{"formula": "Li6NCl3", "sg": "P-3m1", "case": "(11-20) surface plane, 7.2 Å thick film", "xc": "r2SCAN meta-GGA", "ionization potential [eV]": 3.52}
{"formula": "Ga5AlN3As3", "sg": "P31m", "case": "(10-10) surface, 5.3 Å film", "xc": "DFT (PBEsol)", "ionization potential [eV]": 5.08}
{"formula": "GaSF", "sg": "P3m1", "case": "2D form, 2 monolayers", "xc": "HSE06+D3(BJ)", "remark": "doubtful", "ionization potential [eV]": 4.20}
{"formula": "K6O2Se", "sg": "P-31m", "case": "(11-20) surface, 13.8 Å film", "xc": "r2SCAN meta-GGA", "ionization potential [eV]": 2.02}
{"formula": "titanium vanadium oxide (TiVO4)", "sg": "P21/m", "case": "(010) surface plane, 9.2 Å thick film", "xc": "DFT (PBEsol)", "ionization potential [eV]": 4.73}
{"formula": "strontium bismuth oxide (SrBi2O6)", "sg": "P-31m", "case": "(11-20) surface plane, 11.2 Å thick film", "xc": "DFT (PBEsol)", "ionization potential [eV]": 6.97}
{"formula": "Sr2Sn3O8", "sg": "C2/m", "case": "(110) surface, 16.7 Å film", "xc": "DFT-LDA", "ionization potential [eV]": 5.43}
{"formula": "Al2Se3", "sg": "P3m1", "case": "sheet, 1 layer", "xc": "DFT-LDA", "remark": "doubtful", "ionization potential [eV]": 6.63}
{"formula": "Ag3AsSe4", "sg": "Pmn21", "case": "(100) surface plane, 4.0 Å thick film", "xc": "DFT (PBEsol)", "ionization potential [eV]": 5.31}
{"formula": "BaScAgS2Se", "sg": "Cmcm", "case": "(110) surface plane, 11.5 Å thick film", "xc": "r²SCAN+rVV10", "ionization potential [eV]": 4.76}
{"formula": "barium silicide (Ba2Si)", "sg": "Pnma", "case": "(010) surface plane, 7.9 Å thick film", "xc": "r2SCAN meta-GGA", "ionization potential [eV]": 2.20}
{"formula": "PtS2", "sg": "R-3m", "case": "sheet, 1 layer", "xc": "r²SCAN+D3(BJ)", "ionization potential [eV]": 6.64}